amorphous gallium zinc oxide with an atomic Ga:Zn ratio of 5:1, O atom (bonded to 2 Ga and 1 Zn; 2.11 Å from the defect) at an O vacancy (charge +2; the missing O was bonded to 3 Ga and 1 Zn; nearest metals Ga at 1.9 Å, Zn at 2.4 Å, Ga at 2.4 Å, Ga at 2.5 Å and Ga at 3.2 Å) / HSE06 on r²SCAN geometries (remark: such values missed their lab check; a learned potential made the glass) / ¹⁷O quadrupolar coupling constant C_Q: 6.17 MHz
amorphous In-Ga-Zn-O (In:Ga:Zn = 2:1:1), O atom (bonded to 1 In, 1 Ga and 1 Zn; 3.88 Å from the defect) at an O vacancy holding one H (charge +1; as H on metal; the missing O was bonded to 2 In and 2 Zn; nearest metals Zn at 1.8 Å, Zn at 2.0 Å, In at 2.3 Å, In at 2.6 Å and Ga at 3.4 Å) / LAK on r²SCAN geometries (remark: such values missed their lab check; a learned potential made the glass; the sign means little, as η is near 1) / ¹⁷O quadrupolar coupling constant C_Q: 3.88 MHz
amorphous indium zinc oxide with an atomic In:Zn ratio of 2:1, O atom (bonded to 3 In and 1 Zn; 2.14 Å from the defect) at interstitial H (charge +1; as a hydroxyl; nearest metals Zn at 2.7 Å, In at 2.7 Å, In at 2.9 Å, Zn at 3.0 Å and In at 3.2 Å) / LAK on r²SCAN geometries (remark: such values missed their lab check; a learned potential made the glass) / ¹⁷O quadrupolar coupling constant C_Q: 3.47 MHz
amorphous In-Ga-Zn-O (In:Ga:Zn = 5:1:6), O atom (bonded to 2 In, 1 Ga and 1 Zn at 1.88 to 2.33 Å), undefected host, quenched structure no. 3 / r²SCAN (remark: such values missed their lab check; a learned potential made the glass) / ¹⁷O quadrupolar coupling constant C_Q: -3.10 MHz / EFG tensor asymmetry: 0.56
amorphous In-Ga-Zn-O (In:Ga:Zn = 2:3:1), O atom (bonded to 4 In at 2.07 to 2.33 Å), undefected host, quenched structure no. 1 / LAK on r²SCAN geometries (remark: such values missed their lab check; a learned potential made the glass) / ¹⁷O quadrupolar coupling constant C_Q: -2.14 MHz
amorphous In-Ga-Zn oxide (In:Ga:Zn = 10:1:1), O atom (bonded to 2 In and 1 Zn; 2.99 Å from the defect) at interstitial H (charge -1; as H on metal; nearest metals In at 1.8 Å, In at 1.9 Å, Ga at 3.1 Å, Ga at 3.3 Å and In at 3.3 Å) / r²SCAN (remark: such values missed their lab check; a learned potential made the glass; usually not the lowest form at this charge; includes a lasting rearrangement of the glass) / ¹⁷O quadrupolar coupling constant C_Q: 5.33 MHz / EFG tensor asymmetry: 0.27
amorphous In-Ga-Zn-O (In:Ga:Zn = 2:1:2), O atom (bonded to 2 In and 1 Ga at 1.82 to 2.11 Å), undefected host, quenched structure no. 2 / r²SCAN with semicore states (remark: such values missed their lab check; a learned potential made the glass) / ¹⁷O quadrupolar coupling constant C_Q: 5.02 MHz
amorphous In-Ga-Zn-O (In:Ga:Zn = 3:1:1), O atom (bonded to 4 In at 2.09 to 2.48 Å), undefected host, quenched structure no. 4 / r²SCAN (remark: such values missed their lab check; a learned potential made the glass) / ¹⁷O quadrupolar coupling constant C_Q: -2.79 MHz / EFG tensor asymmetry: 0.31
amorphous In-Ga-Zn-O (In:Ga:Zn = 1:1:2), O atom (bonded to 2 Ga and 1 Zn at 1.84 to 1.97 Å) (the higher in coupling of 2 such), undefected host, quenched structure no. 5 / r²SCAN with semicore states (remark: such values missed their lab check; a learned potential made the glass) / ¹⁷O quadrupolar coupling constant C_Q: 4.23 MHz
a-InGaZnO4 at a low density of 5.24 g/cm³, O atom (neighbours Ga at 1.87 Å (which has 4 O), In at 2.06 Å (4 O), Zn at 2.14 Å (4 O); 2.46 Å from the defect) at an O vacancy (charge +2; the missing O was bonded to 2 Ga and 1 Zn; nearest metals Zn at 1.7 Å, Ga at 2.6 Å, Ga at 2.8 Å, Ga at 3.6 Å and Ga at 3.7 Å) / LAK on r²SCAN geometries (remark: such values missed their lab check; a learned potential made the glass; includes a lasting rearrangement of the glass) / ¹⁷O quadrupolar coupling constant C_Q: 6.61 MHz / EFG tensor asymmetry: 0.27
amorphous In-Ga-Zn-O (In:Ga:Zn = 1:3:6), O atom (bonded to 3 Zn at 1.87 to 1.92 Å), undefected host, quenched structure no. 1 / r²SCAN with semicore states (remark: such values missed their lab check; a learned potential made the glass; the sign means little, as η is near 1) / ¹⁷O quadrupolar coupling constant C_Q: 2.75 MHz
amorphous In-Ga-Zn-O (In:Ga:Zn = 1:1:4), O atom (bonded to 1 In and 3 Zn; 3.79 Å from the defect) at interstitial H (charge -1; as H on metal; nearest metals Ga at 1.5 Å, Ga at 2.3 Å, Zn at 2.5 Å, Zn at 3.0 Å and Ga at 3.1 Å) / HSE06 on r²SCAN geometries (remark: such values missed their lab check; a learned potential made the glass; usually not the lowest form at this charge) / ¹⁷O quadrupolar coupling constant C_Q: 1.79 MHz